| crystal | symmetry | case | functional | surface energy [J/m2] |
|---|---|---|---|---|
| MgS (magnesium monosulfide) | P6₃mc, no. 186 | (10-10) face, 7.0 Å thick | DFT (PBE) | 0.6 |